DFT results

Hf2TaAu (P4/mmm), substitutional Mn impurity at the Ta site, 1-in-8 replacement; r2SCAN+rVV10 (remark: doubtful: a missing or small moment may come from starting with too little spin, or none); substitution energy E_sub 0.23 eV
ScPt2Zn (P63/mmc), neutral Sc-on-Pt antisite, 32-atom cell, μi = μi(pure element); PBEsol; formation enthalpy 0.72 eV
ordered W0.4Mo0.6S0.4Se1.6, substitutional Al impurity at the Mo site (site 3 of 3) in a sheet, 1-in-6 replacement; r2SCAN (remark: doubtful); total magnetization of the cell 1 μ_B
super-Cmcm InSb, substitutional Se impurity at the In site (site 1 of 2), 1-in-12 replacement; vdW-DF2; DOS within ~0.4 eV of EF 0.416 states/eV per atom
LuF3 (Pm-3m); PBEsol; lattice parameter a 4.266 Å; crystallographic density Dx 4.961 g/cm3; nearest-neighbor distance averaged over all atoms 2.133 Å; Lu–neighbour distance averaged over the 6 closest atoms 2.133 Å [lab value: LuF3 (Pnma): density = 8.44 g/cm³]
ordered Cd0.25Zn0.75S0.25Te0.75 (Pm), neutral S vacancy (next to 2 Cd and 2 Zn), 32-site supercell; r2SCAN; average outward movement of the atoms coordinating the defect site -0.258 Å; largest host-atom relaxation distance 0.584 Å
LaRu4B4 (P42/n), substitutional Ce impurity at the La site, 1-in-4 replacement; HSE06; substitution energy E_sub -0.46 eV
La2Zn3InAl4 (P-4m2), neutral In-on-La antisite, 30-atom cell, μi = μi(pure element); PET-MAD-S 1.6 (machine-learned potential); formation enthalpy 3.51 eV
corundum-type In2S3, (11-20) surface, film 6.6 angstroms in thickness; HSE12s; ionisation energy 6.90 eV
FePt2 (P63/mmc), (10-10) surface, film 14.9 angstroms in thickness; HSE06; DOS within ~0.2 eV of EF 0.350 states/eV per atom; spin polarisation near the Fermi level -29.95 %; largest local magnetic moment (spin contribution) 3.679 μ_B
zinc blende ZnS (F-43m), substitutional Bi impurity at the S site, 1-in-16 replacement; HSE06 (remark: doubtful: it includes the strain energy of another functional's geometry); substitution energy E_sub 4.33 eV
TaNbCN (P63mc), neutral C vacancy, 32-site supercell; TM; DOS within ~0.4 eV of EF 0.325 states/eV per atom
Rb2PdBr4Cl2 (I4/mmm); PET-OMAD-S (machine-learned potential) (remark: without LO-TO splitting); maximum zone-center phonon frequency (no LO-TO splitting) 333 cm-1
HfNbSe3Te (Pm); HSE06; computed energy gap 0.00 eV
WTi2SiC4 (Pm); HSE06; DOS within ~0.4 eV of EF 0.207 states/eV per atom
Sr2Ag2Ge (C2/c), (010) surface, film 11.9 angstroms in thickness; HSE06; work function Φ 2.95 eV
BaLaAuTe3 (Cmcm), neutral Au-on-La antisite, 36-atom cell, μi = μi(pure element); PBEsol; formation enthalpy 5.65 eV
Au3AgZn4 (R-3m), neutral Au vacancy (14-fold site), 32-atom cell, from the pure elements; WC (remark: doubtful: it includes the strain energy of another functional's geometry); formation enthalpy 1.59 eV
MgScPt (Pnma), (001) surface, 16.5 Å film; HSE06 (remark: doubtful: it includes the strain energy of another functional's geometry); surface energy 1.30 J m-2
ordered In0.8Al0.2P0.4Sb0.6 (C2), (100) surface, film 4.9 angstroms in thickness; PBEsol; ionisation energy 4.47 eV
Co3PdNi (Cmcm); PBEsol; ΔEf 0.05 eV per atom
Ba8Pt3Pd2 (C2/m), (110) surface, film 7.6 angstroms in thickness; r2SCAN+rVV10+SOC (remark: doubtful: the differences between the cells may be largely numerical noise or rounding); work function Φ 2.33 eV
RhPtPd4, slab cut parallel to the (001) plane, about 13 Å thick, orientation given in the ordered crystal's axes, with nickel in place of the outermost palladium; PBEsol; nearest-neighbor distance averaged over all atoms 2.587 Å; vertical height h between the lowest and highest atoms 11.78 Å; substituent–host nearest-neighbor distance in the film 2.439 Å
Rb2LiCrI6 (P-3m1), (10-10) surface, film 20.5 angstroms in thickness; TASK; magnetic moment 0.30 μB/atom